{"compound": "acetic acid adsorbed on Si(100)-(2×1), with one Cl on each dimer atom", "system": "coverage 0.85 per nm², intact", "method": "r²SCAN+rVV10", "remark": "not checked against measurements", "adsorption energy, negative when adsorption is favourable [eV]": -0.30}
{"compound": "chlorine atom bound to the bare copper(111) surface", "system": "coverage 1.14 per nm²", "method": "RPA@PBEsol//r²SCAN+rVV10", "remark": "not checked against measurements", "adsorption energy, negative when adsorption is favourable [eV]": -3.01}
{"compound": "SiCl₄ on alpha-cristobalite SiO₂(101) bearing 4.9 surface Si-CH₃ groups per nm²", "system": "coverage 0.61 per nm², intact", "method": "rev-vdW-DF2//r²SCAN+rVV10", "remark": "not checked against measurements", "adsorption energy, negative when adsorption is favourable [eV]": -0.25}
{"compound": "RuO₄ on fluorinated monoclinic HfO₂(001) with F_br at 7.6 nm⁻²", "system": "coverage 0.95 per nm², intact", "method": "rev-vdW-DF2//r²SCAN+rVV10", "remark": "not checked against measurements; one of several forms of this termination; the surface is metastable, as it has a lower form", "adsorption energy, negative when adsorption is favourable [eV]": -0.61}
{"compound": "PhSH adsorbed on bare TiN(100)", "system": "coverage 0.86 per nm², intact", "method": "vdW-DF2", "remark": "the same calculation in r2SCAN+rVV10 missed its lab check", "adsorption energy, negative when adsorption is favourable [eV]": -0.83}
{"compound": "EtCOOH adsorbed on bare Rh(111)", "system": "coverage 1.01 per nm², intact", "method": "rev-vdW-DF2", "remark": "the same calculation in r2SCAN+rVV10 missed its lab check", "adsorption energy, negative when adsorption is favourable [eV]": -0.87}
{"compound": "HfCl₄ adsorbed at a fluorinated α-Al₂O₃(11̄02) surface carrying 8.2 singly coordinated and 8.2 bridging F atoms per nm²", "system": "coverage 0.82 per nm², intact", "method": "ωB97M-V//r²SCAN+rVV10", "remark": "not checked against measurements; partly dissociated, with a bond stretched by over 18%; the surface is metastable, as it has a lower form; at best metastable, as a reacted form is lower in r2SCAN+rVV10; a bond of the surface opens", "adsorption energy, negative when adsorption is favourable [eV]": -1.91}
{"compound": "Ni(tmeda)Cl2 adsorbed on Al/Ni-terminated NiAl(110) precovered with 6.1 Cl per nm²", "system": "1.64 nm² cell, tmeda: tetramethylethylenediamine", "method": "RPBE//rev-vdW-DF2", "remark": "the same calculation in rev-vdW-DF2 missed its lab check on clean surfaces; the search may have missed a lower arrangement of the layer; may be bound too weakly, as this method favours another spin", "surface binding energy of the adsorbate, Eb (negative if bound) [eV]": 0.06, "adsorption energy relative to that on the clean surface (positive = destabilized) [eV]": 0.14}
{"compound": "PCl₃ on clean Ge(100)-p(2×2) with buckled dimers", "system": "coverage 0.78 per nm², intact", "method": "r²SCAN+rVV10", "remark": "this method missed its lab check; at best metastable, as a reacted form is lower in r2SCAN+rVV10", "adsorption energy, negative when adsorption is favourable [eV]": -0.95}
{"compound": "BuSH adsorbed on Ru(0001), with a quarter layer of O in hcp hollows (2×2)", "system": "coverage 0.99 per nm², intact", "method": "r²SCAN+rVV10", "remark": "not checked against measurements", "adsorption energy, negative when adsorption is favourable [eV]": -1.92}
{"compound": "AlCl3 adsorbed on Mo(110)", "method": "RPBE//rev-vdW-DF2", "remark": "the same calculation in rev-vdW-DF2 missed its lab check; some starts fell apart, so it may be short-lived", "surface binding energy of the adsorbate, Eb (negative if bound) [eV]": -1.31, "formation energy referenced to solid Al and gas-phase HCl and H₂ [eV]": -4.20}
{"compound": "HfCp2Cl2 adsorbed on β-Si3N4(0001) with 6.0 F and 6.0 NH per nm²", "system": "coverage 0.67 per nm², intact", "method": "HSE06-D3//r²SCAN+rVV10", "remark": "not checked against measurements", "adsorption energy, negative when adsorption is favourable [eV]": -0.82}
{"compound": "Cu(dmap)2 adsorbed on Al-terminated θ-CuAl2(001)", "system": "dmap: 1-dimethylamino-2-propoxide", "method": "r²SCAN+rVV10//rev-vdW-DF2", "remark": "the same calculation in rev-vdW-DF2 missed its lab check", "surface binding energy of the adsorbate, Eb (negative if bound) [eV]": -4.61, "ΔE_form, energy zero set by solid Cu and CH₄, H₂O, NH₃ and H₂ gases [eV]": 6.91}